Simulation summary

crystal & space group & system & method & remark & thermal conductivity (lattice part, 200 K) [W/m·K] & thermal conductivity (lattice part, 400 K) [W/m·K] & thermal conductivity (lattice part, 600 K) [W/m·K] \\
\hline
4H-silicon carbide & P6$_{3}$mc & Na on the Si site (Na$_{\mathrm{Si}}$), 4H structure, k site of the Si sublattice, charge state 0, 2S = 3, n$_{def}$ = 1e20 cm⁻³, isotropic average & PBEsol (partly with r²SCAN force constants) + T-matrix and Boltzmann transport & the same calculation in r2SCAN missed its lab check; leaves out scattering by the defect's spin or reorientation; the change in the bonds probably reaches beyond the atoms calculated; from a small supercell, whose images affect the defect strongly & 272 & 124 & 85.6 \\